Calculated properties

Formula, Space group, System, Functional, Remark, Result
RhSi, Pnma, "Pd solute, rich limits from the elemental reference phases or the onset of spontaneous vacancy formation, neglecting secondary compound phases", optB86b-vdW on r2SCAN geometries, not checked against measurements, "activation energy for interstitial diffusion at equilibrium under Rh-rich conditions, referenced to the most stable site 2.91 eV; activation energy for interstitial diffusion at equilibrium under Si-rich conditions, referenced to the most stable site 4.47 eV"
β-ZrF4(-111), -, "ligand transfer F* + TiCl4 → Cl* + TiFCl3, which hands Cl to a top Zr atom (originally bonded to 6 F), 1.80 nm² cell", transition-state theory on HSE06-D3(BJ)//r2SCAN+rVV10, r2SCAN+rVV10 missed its lab check on barriers; a higher saddle may lie on the way; the products lie above the transition state, "base-10 logarithm of the forward rate per unoccupied site in s⁻¹, from the gas at 1 Torr, 150 °C 3.3; base-10 logarithm of the forward rate per unoccupied site in s⁻¹, from the gas at 1 Torr, 250 °C 2.8; base-10 logarithm of the forward rate per unoccupied site in s⁻¹, from the gas at 1 Torr, 350 °C 2.5; lg(k/s⁻¹) at 150 °C, reactant already adsorbed 8.2; lg(k/s⁻¹) at 250 °C, reactant already adsorbed 8.9; lg(k/s⁻¹) at 350 °C, reactant already adsorbed 9.4"
ferroelectric Pca2_1 Hf₀.₅Zr₀.₅O₂(001) film sandwiched between Ta-terminated TaN(111) electrodes under short-circuit conditions, -, "8 cation planes thick, ordered alloy, rock-salt TaN strained to fit the film, abrupt single-domain model, polarization counted from cubic fluorite, with 1/2 N added for each outermost cation at its top interface, at the bottom electrode", spin-polarized r2SCAN+rVV10 on geometries relaxed without spin, the same calculation in r2SCAN+rVV10 missed its lab check; an electrode reconstructed; includes any change in the interface's bonding, n-type SBH difference between polarization states (away from minus toward the electrode) -0.80 eV
amorphous In-Zn-O with In:Zn = 1:2, -, "In atom (bonded to 5 O at 2.03 to 2.28 Å), no defects, quench #4", r2SCAN with semicore states, "such values missed their lab check, which had only other elements; a learned potential made the glass", indium-115 quadrupolar coupling C_Q 114 MHz
H₂ on the fluorinated rutile SnO₂(110) surface carrying 4.7 terminal and 4.7 bridging F atoms per nm², -, "coverage 0.78 × 10¹⁴ cm⁻², molecular state", r2SCAN+rVV10, not checked against measurements; depends on the slab's thickness, "electronic adsorption energy ΔE_ads, exothermic negative -0.08 eV"
one S atom on freestanding h-BN monolayer with a Stone–Thrower–Wales defect, -, "binding site reached from the side opposite the upper one, the two sides of the relaxed defect differing", HSE06-D3(BJ) on r2SCAN+rVV10 geometries, bonds of the sheet break open; the atom heals the defect, calculated band gap at Γ for a periodic sheet of 72 atoms 4.27 eV
monoclinic ZrO2, P21/c, "Si on Zr's site next to Si on Zr's site, in its lowest form at each charge", DFT-HSE06, the supercell may bias an open shell's anisotropy; not checked against measurements, ε(+1/0) − E_VBM at ΔV/V = -1.5% (hydrostatic) 0.913 eV; ε(+1/0) − E_VBM at ΔV/V = +1.5% (hydrostatic) 0.947 eV; thermodynamic transition level ε(+1/0) relative to the valence band maximum under -2% biaxial strain in the (001) plane 0.855 eV; thermodynamic transition level ε(+1/0) relative to the valence band maximum under +2% biaxial strain in the (001) plane 1.050 eV; ε(+1/0) − E_VBM under [100] uniaxial stress at -1% strain 0.917 eV; ε(+1/0) − E_VBM under [100] uniaxial stress at +1% strain 0.926 eV
the gas-phase protolysis Ir(OH)2F4 + H2O → Ir(OH)3F3 + HF, -, -, ωB97M-V//ωB97X-D3(BJ), this method missed its lab check on activation energies; strong spin-orbit coupling is left out, enthalpy of activation at 298 K relative to the separated reactants on the quartet path 130.4 kJ/mol
amorphous InGaZnO₄, -, "O atom (of a hydroxyl; neighbours Zn at 2.03 Å (which has 4 O), Zn at 2.07 Å (5 O), In at 2.35 Å (6 O); H at 0.970 Å; 0.97 Å from the defect) at interstitial H (charge +1; as a hydroxyl; nearest metals In at 2.5 Å, Zn at 2.5 Å, Zn at 2.5 Å, Ga at 2.8 Å and Zn at 3.1 Å), broadening of 1 eV, energy axis shifted so the ZnO peak matches experiment", r2SCAN with a full core hole, not checked against measurements; a learned potential made the glass, oxygen K-edge photoabsorption cross section at peak 1 of 2 1.57 Mb; O K-edge absorption cross section at the 2nd of 2 peaks 0.80 Mb
"HfO₂ in the antipolar Pbca structure, dual-substituted on the cation sublattice with 6.25% Y and 6.25% Nb", -, "in-plane lattice fixed to the polar phase's (001) plane at -2% biaxial strain, most stable orientation of this phase, one Hf₂₈Y₂Nb₂O₆₄ special quasirandom structure", DFT-r2SCAN, not checked against measurements, calculated energy band gap (counting any defect levels) 3.6 eV
"fluorinated anatase TiO₂(101), with 5.2 terminal F and 5.2 bridging F per nm²", -, "C atom (bonded to H, O and 2 C) of intact adsorbed iPrOH, areal coverage of 0.86 per square nanometer", r2SCAN ΔSCF on r2SCAN+rVV10 geometries, "its lab check passed, but had no case like this", binding energy E_b of the carbon 1s level with respect to the vacuum level of the surface without adsorbates (calibrated to one measured line) 292.85 eV
a-In–Ga–Zn–O with cation ratio In:Ga:Zn = 1:3:6, -, "Zn atom (bonded to 4 O at 1.94 to 2.05 Å) (the lower in coupling of 2 such), no defects, quench #7", r2SCAN with semicore states, such values missed their lab check; a learned potential made the glass, zinc-67 quadrupolar coupling C_Q 9.9 MHz
the reaction Ru(cymene)(tmm)* → Ru(cymene)* + tmm* on Ru(0001) precovered with 7.5 NH per nm², -, "1.59 nm² cell, cymene: p-cymene, tmm: trimethylenemethane", harmonic transition-state theory on r2SCAN+rVV10//rev-vdW-DF2, "the same calculation in rev-vdW-DF2 missed its lab check on clean surfaces' barriers; the layer has a lower arrangement that the search missed; the layer rearranges into a lower form than its reference; only an estimate, as no saddle converged; may be too fast, as any rise to the separated fragments isn't counted", "log10 of the forward rate constant in s⁻¹ at 200 °C -15.2; log10 of the forward rate constant in s⁻¹ at 300 °C -10.6; log10 of the forward rate constant in s⁻¹ at 400 °C -7.3; log10 γ (reaction probability per gas-phase collision with the surface, no blocking by the layer, 300 °C) -18.9"
amorphous In-Ga-O with In:Ga = 1:5, -, "Ga atom (bonded to 6 O at 1.88 to 2.24 Å), no defects, quench #8", LAK on r2SCAN geometries, such values missed their lab check; a learned potential made the glass, ⁷¹Ga quadrupolar coupling constant C_Q -23.1 MHz
(111) surface of CdF₂, -, "ligand transfer F* + BCl3 → Cl* + BFCl2, which hands Cl to a top Cd atom (originally bonded to 7 F), A = 1.50 nm² per surface cell", r2SCAN+rVV10, this method missed its lab check on barriers; a barrierless path may exist; a more strongly bound state lies off this path; the saddle may be that of another motion, "E_a,overall (largest rise from any state to a later one, incl. desorption) 0.33 eV"
bare monoclinic HfO2(-111), -, "surface Hf atom (bonded to 6 O and H; 0.9 Å below the adsorbate-free surface's top heavy atom; one of 2 alike) beside intact adsorbed trisilylamine, coverage 0.76 per nm²", r2SCAN ΔSCF on r2SCAN+rVV10 geometries, "its lab check passed, but had no case like this; its calibration, in a metal, may not carry over; at best metastable, as a reacted form is lower; less sure for a transition metal in a compound", binding energy E_b of the hafnium 4f7/2 level with respect to the vacuum level of the surface without adsorbates (calibrated to one measured line) 21.63 eV
aqueous cleavage of the Si-O bond of Si(SiH3)3-OH (a cluster model of silicon) by acid hydrolysis with H3O⁺, -, "3 additional explicit H₂O, etchant at 1 mol L⁻¹, associative reaction path", ωB97M-V/C-PCM//B3LYP-D4, "this method missed its lab check; the change with temperature is unreliable; rough, as its top isn't a saddle; probably too high, as the hydronium must stay beside the bond", "log10 k (Eyring, per bond, k in s⁻¹, 80 °C, 1 M etchant) 1.1; log10 k (Eyring, per bond, k in s⁻¹, 160 °C, 1 M etchant) 1.5"
"1L SiGeSeTe (SnS-type, top Si/Te, bottom Ge/Se)", -, relaxed from a polar initial structure, DFT (LDA), not checked against measurements; another form is lower than the polar one, effective charge per metal atom averaged over the polar displacement 7.3 e
diamond cubic Si, Fd-3m, "Sb on Si's site next to Te on Si's site, charge 0, spin 1/2, about C3v symmetry, nucleus: Si with 4 Si at 2.36 Å, 4.46 Å from the atom with the most spin, mean of 3 alike", r2SCAN on HSE06 geometries, the cell is far too small for this state; the isotropic part lacks core polarization, isotropic HFCC of ²⁹Si -21.1 MHz; anisotropic ²⁹Si hyperfine constant b (A∥ = a + 2b) 0.15 MHz
H-covered 2×2 InP(001) surface, -, "reaction GaCl3(g) + H* → GaCl2* + HCl(g) (exchange with a surface group; the molecule's Cl atom bonds to the surface group's H atom, and the rest of the molecule stays on the surface) at a surface P atom, a single H on every dimer, surface cell of 1.39 nm²", ωB97M-V//r2SCAN+rVV10, not checked against measurements; the saddle may be that of another motion, "energy barrier measured from the adsorbed state 2.05 eV; transition state energy with respect to the isolated reactants 0.11 eV; reverse activation barrier measured from the adsorbed final state 0.13 eV; E_a,overall incl. desorption (largest energy increase from any state to a later one) 2.26 eV"
α-quartz SiO2, P3221, "Al on Si's site next to a vacancy of O, net spin 0 μB at charge +1 and 1 μB at charge 0, in a metastable form at charge 0", DFT-HSE06, "one charge is never the lowest (negative U); one vibration describes it poorly; from an extrapolated curve; such barriers missed their lab check, and real ones can be far lower", "electron capture barrier E_b (classical, CCD, initial charge state q = +1) 0.01 eV; activation barrier for capture of an electron at charge +1, Marcus model 0.01 eV; activation barrier for capture of a hole at charge 0, Marcus model 2.16 eV"
a-In–Ga–Zn–O with cation ratio In:Ga:Zn = 3:2:1, -, "O atom (neighbours Ga at 1.87 Å (which has 4 O), Zn at 1.91 Å (3 O), In at 2.18 Å (5 O), In at 2.48 Å (6 O); 2.47 Å from the defect) at an O vacancy (charge +2; the missing O was bonded to 2 In, 1 Ga and 1 Zn; nearest metals In at 2.3 Å, In at 2.3 Å, Ga at 2.3 Å, Zn at 2.4 Å and Ga at 3.6 Å)", LAK with a full core hole on r2SCAN geometries, such values missed their lab check; a learned potential made the glass; includes a lasting rearrangement of the glass, O K-edge XAS onset shift vs. the same atom in the defect-free structure 0.06 eV; centre-of-gravity shift of the O K-edge absorption spectrum with respect to the same atom in the defect-free cell 0.00 eV
alpha-Al2O3, R-3c, "C on O's site next to C on O's site, charge -1, spin 1/2, about C1 symmetry, nucleus: Al with 5 O at 1.81 to 2.12 Å and 1 C at 1.99 Å, 1.99 Å from the atom with the most spin", DD-PBE0 on HSE06 geometries, the isotropic part lacks core polarization, a_iso(²⁷Al) 13.4 MHz; b(²⁷Al) = (A_∥ − A_iso)/2 3.12 MHz
"Cu in place of Mo at the MoSi₂(110) (tetragonal) / TaN(0001) (WC-type, Ta-terminated) coincidence interface", -, "A = 0.71 nm² per solute, coincidence lattice of 4:9 surface meshes, azimuthal rotation 0.1°, TaN strained by 2.8% and 2.5%", DFT-PBEsol, "the same calculation in r2SCAN missed its lab check; an idealized interface, with no sites tried inside the TaN; the conductor would break within itself first", "Rice-Wang embrittlement energy per solute atom, signed negative for embrittlers and positive for cohesion enhancers, solute ending up on the MoSi₂ fracture surface -0.60 eV"
ZrAl₃, I4/mmm, "DO₂₃, stretched along [100] with transverse and shear stresses relaxed", DFT-r2SCAN, past the first instability in r2SCAN, ΔV/V_0 at 12.5% tensile strain 8.0 %; ΔV/V_0 at 15% tensile strain 9.6 %; ΔV/V_0 at 17.5% tensile strain 11.0 %; ΔV/V_0 at 20% tensile strain 12.5 %; ΔV/V_0 at 21.2% tensile strain 13.1 %
rutile TiO2 with 1 Sc for Ti and 1 Sb for Ti in 16 formula units, -, "lowest arrangement found, stress-free, space group Fmmm, the ideal rutile cell's axes a ≤ b", DFT (LDA), the same calculation in PBEsol on the r2SCAN+rVV10 structure missed its lab check, "clamped-ion permittivity ε_∞,a 6.90; high-frequency relative permittivity ε_∞ in the b direction 6.90; c-axis electronic dielectric constant 8.16"
a-In–Ga–Zn–O with cation ratio In:Ga:Zn = 2:1:1, -, "Ga atom (bonded to 4 O; 3.53 Å from the defect) at an O vacancy with one H 2.1 Å away (charge -1; as H on metal; the missing O was bonded to 2 Ga and 1 Zn; the metals nearest to the vacant site are Ga at 1.6 Å, Zn at 1.9 Å, Ga at 1.9 Å, Ga at 2.7 Å and Zn at 3.4 Å)", HSE06 on r2SCAN geometries, "such values missed their lab check; a learned potential made the glass; it may ionize in a larger cell; metals trap two of the electrons, and in HSE06 such forms are almost never as stable as charge +1; the sign means little, as η is near 1", ⁷¹Ga quadrupolar coupling constant C_Q -4.8 MHz
alpha-quartz GeO₂, -, "P(Ge), charge +1, C2 symmetry, local vibrational mode: the 9th highest of 9, in a phonon gap", DFT-r2SCAN, -, kinetic energy distribution (KED) fraction for the most strongly contributing of 4 O atoms located 1.54 Å from the defect P 0.15; proportion of the vibrational mode's kinetic energy localised on the phosphorus of the defect 0.15; mode kinetic energy fraction on O at 1.54 Å from the defect P atom (2nd highest value among 4 such neighbors) 0.14; mode kinetic energy fraction on O at 1.54 Å from the defect P atom (3rd highest value among 4 such neighbors) 0.13; mode kinetic energy fraction on the 4th largest contributor of the 4 O neighbours 1.54 Å from the defect's P 0.11; mode kinetic energy fraction on the larger contributor of 2 nearby Ge atoms 0.08
CuAl₂, I4/mcm, "randomly distributed substitutional Rh on Cu sites, 2.9 defects per 100 lattice sites, i.e. 9% of the Cu sublattice", DFT-PBEsol, -, typical Rh–Rh nearest-neighbor distance 4.71 Å; typical d_NN(Rh→Cu) 2.50 Å; typical d_NN(Rh→Al) 2.53 Å; typical Cu–Cu nearest-neighbor distance 2.41 Å; typical d_NN(Cu→Al) 2.54 Å; typical Al–Al nearest-neighbor distance 2.71 Å
intact O₂ molecule in the interstitial space of amorphous In–Ga–Zn oxide (In/Ga/Zn = 1/3/2), -, "void-adjacent site where it sits as triplet O₂ in charge state 0, neither O bonded to a metal", DFT-r2SCAN, "a learned potential made the glass; not checked against measurements, and a related check on crystals missed; one site in one model", E_c − ε(2−/−) 0.57 eV
pristine Rh(111), -, "ordered monolayer of the phosphonic acid C12H27O3P (R-PO(OH)2 → RPO3* + H2, R = dodecyl), packing density 4.6 molecules/nm², 2 per supercell", r2SCAN+rVV10 on rev-vdW-DF2 geometries, not checked against measurements, "ΔE_rxn per molecule (vs uncoated surface + gas, negative if favourable) -1.96 eV; work function of the bare surface 5.25 eV"
"thermal ALD of CuAl on Al/Cu-terminated η2-CuAl(001) (axes b < c < a) from Cu(hfac)2, then AlH3(N(CH3)3)", -, "doses: 10 Pa for 2 s then 100 Pa for 10 s, with 5 s purges, hfac: hexafluoroacetylacetonate", a mean-field microkinetic model on rev-vdW-DF2 (worse than guessing on published processes), "this model missed its lab check; the precursor already loosens a ligand as it lands; the model has no sink for the precursor's carbon, so any that stays limits growth; some by-products' volatility is assumed; saturation is unsure, as dense layers rebuild the surface; by-products leave only because the model's crowding weakens their binding; the cycles deposit an excess of the co-reactant's metal, off the film's composition, with solid Al2O3 favoured; the co-reactant alone keeps depositing its own metal", net Al gain per ALD cycle at a substrate temperature of 300 °C 3e+06 atoms/nm²; net Cu gain per ALD cycle at a substrate temperature of 300 °C 0.20 atoms/nm²; net Al gain per ALD cycle at a substrate temperature of 400 °C 1.1e+07 atoms/nm²; net Cu gain per ALD cycle at a substrate temperature of 400 °C 0.38 atoms/nm²